Calculated properties

Within optB86b-vdW, Pt2TaS3Se3 [P3m1] (uniaxial [1-100] strain of -2.4%, laterally clamped) is found to have a density of states within about 0.2 eV of the Fermi level of 0.248 states/eV per atom.

ZrWCoSi2 [I-4m2] was studied in DFT (r2SCAN), where its density of states within about 0.2 eV of the Fermi level equals 0.575 states/eV per atom, its spin polarisation near the Fermi level equals -18.06 % and its largest spin moment on one atom equals 1.565 μB.

YInO2 [R-3m] was studied in DFT (r2SCAN), where its density of states within about 0.2 eV of the Fermi level equals 0.203 states/eV per atom and its mean Fermi velocity equals 5.143 10⁵ m/s.

Within TM, In3TeSeS [P3m1] (remark: doubtful) is found to have a density of states within about 0.2 eV of the Fermi level of 0.435 states/eV per atom.

PdHfSi [C2/m] was studied in DFT (LDA), where its density of states within about 0.2 eV of the Fermi level equals 0.385 states/eV per atom.

antiperovskite AuCa3N (-2.4% [001] uniaxial strain) was studied in r2SCAN+SOC, where its density of states within about 0.2 eV of the Fermi level equals 0.397 states/eV per atom, its energy relative to the unstrained cell equals 4.599 meV/atom and its uniaxial stress, positive in tension equals -2.848 GPa.

RhCo4 [I4/m] ((001) biaxial strain, ε = -1%) was studied in hybrid DFT (HSE06), where its density of states within about 0.2 eV of the Fermi level equals 0.431 states/eV per atom, its spin polarisation near the Fermi level equals -48.61 %, its largest spin moment on one atom equals 2.107 μB, its energy relative to the unstrained cell equals 0.929 meV/atom and its mean in-plane stress, positive in tension equals -0.764 GPa.

ZnTiZr2 [P42/mmc] (lattice fixed to that of Zr2TiAu) was studied in hybrid DFT (HSE06), where its density of states within about 0.2 eV of the Fermi level equals 0.712 states/eV per atom.

TiMo5Ge2 [P-4m2] was studied in DFT-PBEsol, where its density of states within about 0.2 eV of the Fermi level equals 0.463 states/eV per atom, its shear modulus (Hill average) equals 127.3 GPa, its Young's modulus (Hill average) equals 324.2 GPa, its elastic constant C11 equals 449.6 GPa, its elastic constant C12 equals 131.9 GPa and its elastic constant C13 equals 136.8 GPa.

ZrBe2 [P6/mmm] was studied in DFT-PBEsol, where its density of states within about 0.2 eV of the Fermi level equals 0.652 states/eV per atom, its mean Fermi velocity equals 3.962 10⁵ m/s, its Drude plasma energy (mean over directions) equals 4.658 eV, its Drude plasma energy (in the basal plane) equals 4.143 eV, its Drude plasma energy (along c) equals 5.548 eV and its resistivity times mean free path, ρλ (mean over directions) equals 9.831 10⁻¹⁶ Ω m².

Within DFT-PBEsol, AlNbTa [I4mm] is found to have a density of states within about 0.2 eV of the Fermi level of 1.013 states/eV per atom, a mean Fermi velocity of 2.858 10⁵ m/s, a shear modulus (Hill average) of 58.42 GPa, a Young's modulus (Hill average) of 156.9 GPa, an elastic constant C11 of 225.9 GPa and an elastic constant C12 of 166.4 GPa.

ScPtSn [P63mc] was studied in DFT (LDA) (remark: doubtful), where its density of states within about 0.2 eV of the Fermi level equals 0.731 states/eV per atom.

Within DFT (LDA), IrRuMoMg [F-43m] (lattice fixed to that of MgTaRuIr) is found to have a density of states within about 0.2 eV of the Fermi level of 1.268 states/eV per atom, a mean Fermi velocity of 2.080 10⁵ m/s and a largest spin moment on one atom of 0.000 μB.

SnAuNi [I4/mmm] (uniaxial [100] strain of +1.5%, laterally clamped) was studied in HISS+SOC, where its density of states within about 0.2 eV of the Fermi level equals 0.407 states/eV per atom.

LaAgNiZn [R3m] (on the lattice of LaRhNiZn) was studied in hybrid DFT (HSE06), where its density of states within about 0.2 eV of the Fermi level equals 0.481 states/eV per atom and its mean Fermi velocity equals 5.492 10⁵ m/s.

Within DFT-PBEsol, AlZr6C [R-3] (lattice fixed to that of Zr6AlO) is found to have a density of states within about 0.2 eV of the Fermi level of 0.987 states/eV per atom.